Formula	Case	Functional	Remark	log10 of the prefactor of the reaction from the adsorbed state in s⁻¹ at 400 °C	log10 of the rate constant from the adsorbed state in s⁻¹ at 400 °C
clean TiN(100) surface	reaction [CHO2]* + MoO2Cl2 → Cl* + [CHO2]MoO2Cl* at a full inhibitor layer of HCOOH (bound by HCOOH → CHO2* + ½ H2; 5.6 per nm²), less one molecule per cell,, A = 1.78 nm², P = 10 Pa	transition-state theory on r²SCAN+rVV10	not checked against measurements; with estimated vibrations	13.2	4.1